Crystal  Symmetry  System  Theory  Remark  Result
O vacancy with added N near the interface of orthorhombic Hf0.5Zr0.5O2(100) on amorphous SiO2  -  0.3 Å into the orthorhombic Hf0.5Zr0.5O2 from interface 1  TASK  one site in one model; a metastable level in HSE06; includes a wider rearrangement of the stack; the same calculation in HSE06 missed its lab check  position of the +3/+2 level above the valence-band top of orthorhombic Hf0.5Zr0.5O2 2.21 eV; position of the +2/+1 level above the valence-band top of orthorhombic Hf0.5Zr0.5O2 1.50 eV; position of the +1/0 level above the valence-band top of orthorhombic Hf0.5Zr0.5O2 1.01 eV
the gas-phase dissociative ionization e⁻ + SiCl2(AsH3) → SiCl(AsH3)⁺ + Cl + 2 e⁻  -  -  r²SCAN-D4//ωB97X-D3(BJ)  not checked against measurements  thermodynamic threshold (T = 0 K) 10.86 eV
intact Zn–O bond near the amorphous HfO2/amorphous InGa3Zn2O8 interface  -  0.3 Å into the amorphous HfO2 from interface 1, total charge 0, reaction: Zn-O + H2O → Zn-OH + H-O  HSE06  one path at one site in one model; an end point may not be fully relaxed; not checked against measurements  forward activation energy 1.12 eV
cyclo-CH2CH2CH2CH2CH2 adsorption structure on Mo(111)  -  -  rev-vdW-DF2  this method missed its lab check  surface binding energy of the adsorbate, Eb (negative if bound) -0.53 eV; formation energy ΔEf with respect to gaseous CH4 and H2 2.93 eV
unsupported (-111) nanosheet comprising 5 cationic layers of m-HfO2 (P21/c)  -  with 4 × (O added as a peroxide) on each face per 44 Å² cell  r²SCAN+rVV10  the same calculation in HSE06 missed its lab check; the k-mesh can miss a band edge  E_vac − E_VBM(bulk) averaged over both surfaces 8.95 eV
cubic RuAl (ruthenium aluminide)  Pm-3m  in shear on (123) along [11-1], other stresses relaxed  r2SCAN  run without spin, though a magnetic state lies lower at the highest stress  Ru-Al bond length (most elongated bond of this type) under a shear strain of 0% 2.582 Å; Ru-Al bond length (most elongated bond of this type) under a shear strain of 1.4% 2.591 Å; Ru-Al bond length (most elongated bond of this type) under a shear strain of 3.5% 2.606 Å; Ru-Al bond length (most elongated bond of this type) under a shear strain of 7% 2.637 Å; Ru-Al bond length (most elongated bond of this type) under a shear strain of 10.5% 2.675 Å; Ru-Al bond length (most elongated bond of this type) under a shear strain of 14% 2.722 Å
W(110) with 8.0 F/nm² on the terrace  -  etch step *WOF + *F → WOF2(g) (the W is an adatom, and takes F from the terrace), 1.13 nm² cell  r²SCAN+rVV10  not checked against measurements; a higher saddle may lie on the way; other bonds change too; the product is barely a minimum; the saddle may be that of another motion  reverse barrier from the adsorbed products 0.03 eV
α-Al2O3  R-3c  Si on Al's site next to a vacancy of O, charge +1  r2SCAN  such values missed their lab check  initial-state O 1s core-level shift ΔEB with respect to the perfect crystal for the atom at 3.0 Å from the defect centre 0.42 eV; initial-state O 1s core-level shift ΔEB with respect to the perfect crystal for the atom at 3.2 Å from the defect centre 0.65 eV; initial-state O 1s core-level shift ΔEB with respect to the perfect crystal for the atom at 3.4 Å from the defect centre 0.59 eV
amorphous In-Ga-O with In:Ga = 1:2  -  O atom (neighbours Ga at 1.82 Å (which has 4 O), In at 2.11 Å (6 O), In at 2.14 Å (6 O); 3.88 Å from the defect) at an O vacancy (charge 0; the missing O was bonded to 1 In and 2 Ga; nearest metals Ga at 1.6 Å, Ga at 1.8 Å, In at 2.2 Å, Ga at 3.2 Å and Ga at 3.5 Å)  HSE06 ΔSCF on r²SCAN geometries  not checked against measurements; a learned potential made the glass  O 1s BE shift vs. mean O BE of the defect-free film -0.23 eV
OH adlayer on the Si-terminated TiSi(210) surface (b < c < a)  -  0.97 nm² cell  rev-vdW-DF2  not checked against measurements; at best metastable in rev-vdW-DF2  integral formation energy per adsorbate at 8.2 nm⁻², H2O(g)/H2(g) references -0.93 eV; integral formation energy per adsorbate at 10.3 nm⁻², H2O(g)/H2(g) references -0.89 eV
underdense amorphous InGaZnO4 of density 5.53 g/cm³  -  O atom (bonded to 1 In and 2 Ga; 3.50 Å from the defect) at an O vacancy holding one H (charge +1; as H on metal; the missing O was bonded to 2 In and 1 Ga; nearest metals In at 2.1 Å, In at 2.2 Å, Ga at 2.9 Å, Zn at 3.8 Å and Zn at 4.1 Å)  LAK on r²SCAN geometries  such values missed their lab check; a learned potential made the glass  ¹⁷O C_Q 3.93 MHz
interstitial O near the interface of amorphous SiO2 on amorphous InGaZnO4 (model 2)  -  1.1 Å into the amorphous InGaZnO4 from interface 2, bonded to 2 In + 1 Zn at charge +2, bonded to 2 In + 1 Zn at charge -2  HISS  one site in one model; shallow levels aren't counted; the defect moves or rebonds away from this site  stable defect charge at EF − EV = 0, with EV that of a-InGaZnO4 2 e; stable charge state with the Fermi level at the conduction band minimum of a-InGaZnO4 -2 e
single gas-phase pair of neutral Zr and Pb atoms  -  lowest electronic state found, relative to the separate atoms  scalar-relativistic ωB97M-V  not checked against measurements  pair interaction energy at an interatomic distance of 0.35 Å 11001.0 eV; pair interaction energy at an interatomic distance of 0.4 Å 7579.1 eV; pair interaction energy at an interatomic distance of 0.45 Å 5305.5 eV; pair interaction energy at an interatomic distance of 0.5 Å 3797.5 eV; pair interaction energy at an interatomic distance of 0.6 Å 2095.7 eV; pair interaction energy at an interatomic distance of 0.7 Å 1232.6 eV
α-cristobalite SiO2 (101) with silanol number αOH = 4.9 nm⁻² (single silanols)  -  C atom (in C6H18HfN3; bonded to 3 H and N; one of 6 alike) of the adsorbed product of the step O-H* + HfCp(NMe2)3 → O-Hf(NMe2)3* + CpH, coverage 0.61 per nm²  r²SCAN on r²SCAN+rVV10 geometries  the product may have lower forms  C Bader charge (ground state) 0.37 e; final-state Bader charge of C, including the core-hole charge -0.78 e; adsorbate Bader electron gain in the core-hole state (overstates charge transfer) 0.10; initial-state C 1s CLS range over like atoms (max − min) 0.33 eV
SnF4(001)  -  reaction Sn* + 4 F* + 2 Al(CH3)3(g) → Sn vacancy + SnF2(CH3)2(g) + 2 AlF(CH3)2(g) at a top Sn atom (originally bonded to 6 F), 1.65 nm² cell  RPBE//r²SCAN+rVV10  r2SCAN+rVV10 missed its lab check on which materials etch  energy of the overall reaction per atom removed -1.66 eV
wurtzite GaN alloyed with Gd at 8.33% of the cation sites  -  (0001) film at -3% biaxial strain, one quasi-random Ga44Gd4N48 cell  PBEsol  not checked against measurements  static dielectric tensor component ε11 = ε22 at constant strain (3 ∥ c) 10.18; ε∥(0) for E ∥ c at fixed strain 11.67
near-interface N dangling bond back-bonded to three Ga for SiO2 on polar GaN faces  -  1.0 Å into the GaN from interface 2, the N face, (000-1), of GaN against SiO2, total charge 0, reaction: N• + H2 → N-H + H  LC-ωPBE  one path at one site in one model; the reactants have a lower arrangement; not checked against measurements  EIS − E(DB⁰) − E(H2, gas) 0.81 eV
gaseous BCl(NH3)  -  name: amminechloroboron  ωB97M-V//ωB97X-D3(BJ)  -  B 2s character of the vertically ionized orbital 45 %; B 2p character of the vertically ionized orbital 30 %; Cl 3p character of the vertically ionized orbital 9 %; H 1s character of the vertically ionized orbital 4 %; proportion of the orbital losing an electron on vertical ionization that is not described by the free atoms' occupied shells 7 %; RMS radius of the orbital vacated by vertical ionization 1.6 Å
gaseous HfH3(SH)  -  name: trihydrido(sulfanyl)hafnium  binary-encounter-Bethe (BEB) theory on Hartree-Fock orbitals with an ωB97M-V threshold  not checked against measurements; Hartree-Fock's electronic state may differ from DFT's  total electron-impact ionization cross section Q_ion(12 eV) 0.298 Å²; total electron-impact ionization cross section Q_ion(15 eV) 1.95 Å²; total electron-impact ionization cross section Q_ion(20 eV) 4.63 Å²; total electron-impact ionization cross section Q_ion(30 eV) 7.62 Å²; total electron-impact ionization cross section Q_ion(50 eV) 9.42 Å²; total electron-impact ionization cross section Q_ion(70 eV) 9.54 Å²
the gas-phase reaction MoF5(NH2) → MoF5 + NH2  -  -  a collision-limit estimate on CCSD(T)//PBE0-D3(BJ)  not checked against measurements  upper bound on log10(k∞/s⁻¹) at 200 °C -5.2; upper bound on log10(k∞/s⁻¹) at 300 °C -1.0; upper bound on log10(k∞/s⁻¹) at 400 °C 2.0
Al(CH3)2Cl adsorbate on Rh(111)  -  -  optB88-vdW//rev-vdW-DF2  the same calculation in rev-vdW-DF2 missed its lab check on binding energies; some starts fell apart, so it may be short-lived  harmonic free energy of adsorption at 10 Pa and 200 °C -0.53 eV; harmonic free energy of adsorption at 10 Pa and 300 °C -0.26 eV; harmonic free energy of adsorption at 10 Pa and 400 °C 0.02 eV
AlN with 4.17% cation-site B doping in the layered-hexagonal (h-BN-type) phase, layers held planar  -  stress-free, one quasi-random Al46B2N48 cell  LDA  not checked against measurements  total energy difference with respect to the wurtzite phase 223.7 meV per formula unit
gaseous Rh(dmae)2⁻  -  singlet, anion of: bis(2-dimethylaminoethoxo)rhodium  ωB97X-D3(BJ)  -  zero-point energy 7.865 eV
an O vacancy in amorphous Ga-Zn oxide (Ga:Zn = 1:2)  -  156-atom sample no. 7, Fermi level at the conduction band minimum, against ½O2  r2SCAN  a learned potential made the glass; not checked against measurements; corrected for the glass's own relaxation  formation energy of the most stable site plus percolation barrier for migration, charge +2 4.07 eV